Calculated properties

Crystal & Symmetry & Method & Electronic density of states near the Fermi level (within about 0.2 eV) [states/eV per atom] \\
\hline
BaMgF2 & R-3m & HSE06 hybrid DFT & 0.094 \\